Crystal & Symmetry & Method & Remark & Result \\
\hline
BaPdO3 & Pm-3m & DFT (r2SCAN) & - & volumetric mass density 7.25 g/cm3; energy above the convex hull of competing phases 183 meV per atom; E$_{coh}$ per atom 4.40 eV per atom; DOS at the Fermi level 0.89 per eV per atom \\
MgSiAs$_2$(101) [I$\bar{4}$2d]/InAs(100) [F$\bar{4}$3m] junction & - & r2SCAN+rVV10 with HSE06 band edges & - & valence-band offset (MgSiAs$_2$ minus InAs) -0.471 eV; conduction-band offset (MgSiAs$_2$ minus InAs) 0.995 eV \\
P-3m1 NiTe2(0001) on R-3m RbLaO2(0001) & - & r2SCAN+rVV10 & - & minimum atom–atom distance between film and substrate 3.83 angstrom; interfacial dipole shift 2.89 eV \\
NbP(101) [I4$_1$md] deposited on Cs(110) [Im$\bar{3}$m] & - & r2SCAN+rVV10 & - & W$_{sep}$ 1.33 J/m2; minimum atom–atom distance between film and substrate 3.24 angstrom; Φ(NbP) − Φ(Cs) 3.31 eV \\
Ta on a GaP(100) substrate & - & DFT (r2SCAN) & - & interface energy E$_{int}$ -0.668 J/m2 \\
Mo$_3$Ga(110) [Pm$\bar{3}$n] deposited on Bi$_{12}$GeO$_{20}$(110) [I23] & - & r2SCAN+rVV10 & this method failed a lab check: work of separation & W$_{sep}$ 2.54 J/m2 \\
Mo(110) on HfO2(001) (baddeleyite structure) & - & r2SCAN+rVV10 & - & interfacial distance 1.51 angstrom \\
ZrSiS(001) [P4/nmm] deposited on Lu$_2$Ti$_2$O$_7$(100) [Fd$\bar{3}$m] & - & r2SCAN+rVV10 & this method failed a lab check: work of separation & W$_{sep}$ 1.09 J/m2 \\
Ni$_3$B(010) [Pnma]/AlP(110) [F$\bar{4}$3m] Schottky contact & - & r2SCAN+rVV10 with HSE06 band edges & this method failed a lab check: a barrier's change between two metals on one substrate & E$_c$ − E$_F$ at the interface 0.841 eV; E$_F$ − E$_v$ at the interface 1.42 eV \\
Y$_3$Ge$_4$(001) [Cmcm] deposited on InGaN$_2$(100) [Pmc2$_1$] [wurtzite (11-20)] & - & r2SCAN+rVV10 & - & minimum atom–atom distance between film and substrate 1.93 angstrom; interfacial dipole shift 0.220 eV \\
PtCoO$_2$(0001) [R$\bar{3}$m]/ZnGa$_2$O$_4$(111) [Fd$\bar{3}$m] Schottky contact, coincidence cell 3 & - & r2SCAN+rVV10 with HSE06 band edges & this method failed a lab check: a barrier's change between two metals on one substrate & E$_c$ − E$_F$ at the interface 0.186 eV; E$_F$ − E$_v$ at the interface 4.23 eV \\
WC(10$\bar{1}$0) [P$\bar{6}$m2]/LiC(101) [Immm] Schottky contact, coincidence cell 3 & - & r2SCAN+rVV10 with HSE06 band edges & this method failed a lab check: a barrier's change between two metals on one substrate & E$_c$ − E$_F$ at the interface 3.54 eV; E$_F$ − E$_v$ at the interface 1.10 eV \\
Cmcm BaZnOS(001) on Pmn21 AgCd2GaS4(010) & - & r2SCAN+rVV10 with HSE06 band edges & - & valence-band offset (BaZnOS minus AgCd$_2$GaS$_4$) 1.45 eV; conduction-band offset (BaZnOS minus AgCd$_2$GaS$_4$) 2.60 eV \\
SrN$_6$(001) [Fddd]/MgO(100) [Fm$\bar{3}$m] junction & - & r2SCAN+rVV10 with HSE06 band edges & - & valence-band offset (SrN$_6$ minus MgO) -0.494 eV; conduction-band offset (SrN$_6$ minus MgO) -2.27 eV \\
Bi$_3$Se$_4$(0001) [R$\bar{3}$m] deposited on CuAu$_3$(111) [Pm$\bar{3}$m] & - & r2SCAN+rVV10 & - & W$_{sep}$ 0.717 J/m2; minimum atom–atom distance between film and substrate 2.62 angstrom; Φ(Bi$_3$Se$_4$) − Φ(CuAu$_3$) -0.588 eV \\
In(110) [I4/mmm]/MnTe(10$\bar{1}$0) [P6$_3$/mmc] Schottky contact & - & r2SCAN+rVV10 with HSE06 band edges & this method failed a lab check: a barrier's change between two metals on one substrate & E$_c$ − E$_F$ at the interface 0.609 eV; E$_F$ − E$_v$ at the interface 0.456 eV \\
Ta$_3$Si electrode on HfSiO$_4$ & - & r2SCAN with HSE06 band edges & a learned potential made the glass; doubtful & E$_F$ − E$_v$ at the interface 4.61 eV \\
In$_{0.75}$Ga$_{0.25}$As$_{0.4375}$P$_{0.5625}$/InP interface, coherently strained to (001)-oriented In$_{0.75}$Ga$_{0.25}$As$_{0.4375}$P$_{0.5625}$ & - & HSE06+SOC & - & conduction-band offset (InP minus In$_{0.75}$Ga$_{0.25}$As$_{0.4375}$P$_{0.5625}$) 0.151 eV; valence-band offset (In$_{0.75}$Ga$_{0.25}$As$_{0.4375}$P$_{0.5625}$ minus InP) 0.203 eV; computed E$_g$(In$_{0.75}$Ga$_{0.25}$As$_{0.4375}$P$_{0.5625}$) 1.04 eV; computed E$_g$(InP) 1.39 eV \\
YNiSb(110) [F$\bar{4}$3m] deposited on InSb(110) [F$\bar{4}$3m] & - & r2SCAN+rVV10 & - & W$_{sep}$ 1.71 J/m2; minimum atom–atom distance between film and substrate 2.64 angstrom; interfacial dipole shift -0.455 eV \\
P-4m2 InGaAs2(100) [zincblende (110)] on F-43m ZnTe(110) & - & r2SCAN+rVV10 with HSE06 band edges & - & valence-band offset (InGaAs$_2$ minus ZnTe) 0.205 eV; conduction-band offset (InGaAs$_2$ minus ZnTe) -1.27 eV \\
Al(100) [Fm$\bar{3}$m]/HfSiO$_4$(101) [I4$_1$/amd] Schottky contact, coincidence cell 3 & - & r2SCAN+rVV10 with HSE06 band edges & this method failed a lab check: a barrier's change between two metals on one substrate & E$_c$ − E$_F$ at the interface 2.97 eV; E$_F$ − E$_v$ at the interface 4.32 eV \\
TaAl2 & Pnma & DFT (r2SCAN) & - & B$_0$ 150 GPa \\
Pa-3 MgTe2(110) on F-43m CdS(110) & - & r2SCAN+rVV10 with HSE06 band edges & - & valence-band offset (MgTe$_2$ minus CdS) 0.893 eV; conduction-band offset (MgTe$_2$ minus CdS) 0.525 eV \\
Ag(110) [Fm$\bar{3}$m]/Pr$_2$O$_3$(110) [Ia$\bar{3}$] Schottky contact & - & r2SCAN+rVV10 with HSE06 band edges & this method failed a lab check: a barrier's change between two metals on one substrate; 4f levels left out & E$_c$ − E$_F$ at the interface 1.95 eV; E$_F$ − E$_v$ at the interface 3.09 eV \\